| Compound | Method | Remark | Common logarithm of an upper bound on the high-pressure-limit rate constant in s⁻¹ at 200 °C | Common logarithm of an upper bound on the high-pressure-limit rate constant in s⁻¹ at 300 °C | Common logarithm of an upper bound on the high-pressure-limit rate constant in s⁻¹ at 400 °C |
|---|---|---|---|---|---|
| the gas-phase reaction MoF5(NCO) → MoF5 + NCO | a collision-limit estimate on ωB97M-V//PBE0-D3(BJ) | not checked against measurements | -3.7 | 0.3 | 3.2 |
| gas-phase reaction HfF4(NMe3) → HfF4 + NMe3 | a collision-limit estimate on ωB97M-V//PBE0-D3(BJ) | not checked against measurements | 5.3 | 7.6 | 9.1 |
| gas-phase reaction CH3Br → CH2Br + H | a collision-limit estimate on ωB97M-V//PBE0-D3(BJ) | not checked against measurements | -29.0 | -20.8 | -15.1 |
| the gas-phase reaction GaH2(iPr) → GaH2 + iPr | a collision-limit estimate on CCSD(T)//PBE0-D3(BJ) | not checked against measurements | -12.8 | -7.3 | -3.5 |